Simulation summary

RuCp2 adsorbed on hydroxylated monoclinic HfO2(-111), with 2.3 terminal OH, 2.3 bridging OH and 2.3 H2O per nm² (coverage 0.76 per nm², intact) was studied in RPA+rSE@PBEsol//r2SCAN+rVV10 (remark: not checked against measurements), where its adsorbate binding energy Eb (more negative = stronger binding) equals -0.73 eV. Within rev-vdW-DF2, CoCp(CO)2 adsorbed on Co(0001) (remark: this method missed its lab check) is found to have an adsorption energy ΔE_ads (exothermic negative) of -2.57 eV and a formation energy taking Co(s), CH4(g), H2O(g) and H2(g) as the reference states of 7.18 eV.